With derived from HSE06, and from a hydrogen-like model (on r2SCAN's band mass), and from the study of a defect (r2SCAN, against HSE06's band edges), we obtain for a substitutional cadmium impurity at the silver site in AgHF2 [I4/mcm] an ionized donor formation energy with the Fermi level at the conduction band minimum of 2.10 eV.
Calculations on a substitutional fluorine impurity at the oxygen site in N-phase NaNbO3 with derived from HSE06+D3, and from a hydrogen-like model (on r2SCAN's band mass), and from the study of a defect (r2SCAN, against HSE06's band edges) yield an ionized donor formation energy with the Fermi level at the conduction band minimum of 1.01 eV.
Calculations on a substitutional bromine impurity at the selenium site in ordered CdSe0.75S0.25 [Pmn21] with derived from HSE06, and from a hydrogen-like model (on r2SCAN's band mass), and from the study of a defect (r2SCAN, against HSE06's band edges) yield an ionized donor formation energy with the Fermi level at the conduction band minimum of 0.49 eV.
With derived from HSE06, and from the study of a defect (r2SCAN, against HSE06's band edges, with one trapped carrier's self-interaction removed), we obtain for a substitutional chlorine impurity at the sulfur site in Li2PbS2 [P-3m1] an ionized donor formation energy with the Fermi level at the conduction band minimum of 1.76 eV.